clean surface of InGaZnO<sub>4</sub> in the amorphous phase, surface In atom (bonded to 4 O, and to N of the adsorbate; 1.1 Å below the adsorbate-free surface's top heavy atom) beside intact adsorbed Zr(NMe2)4, coverage 0.86 per nm²
functional: PBEsol ΔSCF on r2SCAN+rVV10 geometries
remark: its lab check passed, but had no case like this; one small patch, and a learned potential made the glass; partly dissociated, with a bond stretched by over 18%; its calibration, in a metal, may not carry over
In 3d5/2 XPS peak position on a binding-energy scale zeroed at the adsorbate-free surface's vacuum level and calibrated with one measured line: 450.01 eV